First-principles data

binding of F⁻ to [Sn(H$_{2}$O)$_{5}$]²⁺ in water to give [SnF(H$_{2}$O)$_{3}$]⁺ and 2 H$_{2}$O / r2SCAN-D4/SMD//B3LYP-D4 with no outer waters (remark: the same calculation in ωB97M-V/SMD missed its lab check; the method's mean absolute error on like measurements is 8.8 log units) / binding constant expressed as log10 K at 25 °C: 23.3